DFT results

Nb<sub>3</sub>CN<sub>2</sub> (space group Amm2), (0 1 0) surface, 4.6 Å film | PBEsol | work function 4.2 eV
ScTaAl2Si2 (space group C2) | PBE | lattice constant a 5.073 Å | unit-cell edge length b 8.590 Å | unit-cell parameter c 5.173 Å | ρ 5.610 g/cm^3 | mean NN distance 2.696 Å | mean interatomic distance between aluminum and its 10 nearest neighbouring atoms 2.824 Å